bare silicon (001) surface with a 2×1 reconstruction, band of the rock of GeH3 bonded to Si (mixed with the motion of the slab's own bonds; 2 modes per cell) at the reacting site after the step GeH4(g) → GeH3* + H* (at the two atoms of one dimer (bare Si and bare Sn)), lateral cell size 2.4 nm²
functional: GGA-PBEsol
remark: the product may have lower forms
intensity-weighted mean harmonic frequency: 453 cm^-1

hydroxylated monoclinic ZrO2(-111) with 2.3 terminal OH, 2.3 bridging OH and 2.3 H2O per nm², reaction O-H* + InMe3 → O-InMe2* + CH4 (first ligand exchange), 1.33 nm² slab cell
functional: HSE06-D3(BJ)//r2SCAN+rVV10
remark: not checked against measurements
E(separated products) − E(separated reactants): -2.23 eV
E(adsorbed products) − E(separated reactants), before desorption: -2.47 eV
energy of desorption of the gaseous product: 0.23 eV

RuOF4(a) → RuOF3(a) + F(a) on the Ru(0001) surface with a preadsorbed oxygen density of 9.8 atoms/nm², simulation cell of 1.02 nm² in the surface plane
functional: harmonic transition-state theory on r2SCAN+rVV10//rev-vdW-DF2
remark: the same calculation in rev-vdW-DF2 missed its lab check on clean surfaces' barriers; the layer rearranges into a higher form than its reference, and a lower one may exist; the barrier may be too high, as the path starts above the reactants' lowest state; the path may rise further; only an estimate, as no saddle converged; may be too fast, as any rise to the separated fragments isn't counted
log10 of the rate constant of the forward reaction in s⁻¹ at 200 °C: 7.1
log10 of the rate constant of the forward reaction in s⁻¹ at 300 °C: 8.1
log10 of the rate constant of the forward reaction in s⁻¹ at 400 °C: 8.8

F-covered Ta(110) (0.8 F atoms per nm² on the terrace), etch step *TaF + *F → TaF2(g) (the Ta is an adatom, and takes F from the terrace), lateral cell area of 1.23 nm²
functional: rev-vdW-DF2//r2SCAN+rVV10
remark: not checked against measurements; its electronic state is in doubt; the open-shell product is less sure
ΔE_rxn including desorption of the products: 4.70 eV

α-Al2O3, pair made of a Ca atom occupying an Al lattice site and a Ga atom occupying an Al lattice site (CaAl–GaAl), charge 0, spin 1/2, about C1 symmetry, nucleus: Al with 6 O at 1.81 to 2.03 Å, 2.0 Å from the atom with the most spin
functional: PBEsol on HSE06 geometries
remark: the isotropic part lacks core polarization
a_iso(²⁷Al): -11.9 MHz
axial part b of the aluminum-27 hyperfine interaction (A∥ = A_iso + 2b): -0.54 MHz

GaAs, Ir atom occupying a Ga lattice site (IrGa), most favourable atomic arrangement for each defect charge
functional: HSE06
shift of the defect formation energy on -1.5% hydrostatic volume change, q = +1, Fermi level pinned at the valence band maximum: -14 meV
shift of the defect formation energy on +1.5% hydrostatic volume change, q = +1, Fermi level pinned at the valence band maximum: 15 meV
formation energy relative to the unstrained crystal at -2% biaxial strain in the (001) plane, most stable orientation, defect charge +1, Fermi energy at the valence band edge: -62 meV
formation energy relative to the unstrained crystal at +2% biaxial strain in the (001) plane, most stable orientation, defect charge +1, Fermi energy at the valence band edge: 89 meV
ΔE_form (-1% strain, uniaxial stress ∥ [110], q = +1, EF at VBM, most stable orientation): 37 meV
ΔE_form (+1% strain, uniaxial stress ∥ [110], q = +1, EF at VBM, most stable orientation): -9 meV

polar orthorhombic (Pca21) Hf0.5Zr0.5O2 with La on 12.5% of the cation sites and Mo on 6.25% of the cation sites, stress-free, one quasi-random Hf13Zr13La4Mo2O64 cell
functional: r2SCAN+rVV10
remark: not checked against measurements
mean high-frequency relative permittivity: 5.01

diamond(100)-(2×1):H (one H on each dimer atom) with 4.0 HCl/nm² adsorbed, lateral cell area of 1.01 nm²
functional: r2SCAN+rVV10
remark: a rebuilt layer, which a real surface needn't reach; this method missed its lab check on level shifts
ΔE_vac vs. the unmodified surface (referenced to the potential deep in the slab): 0.73 eV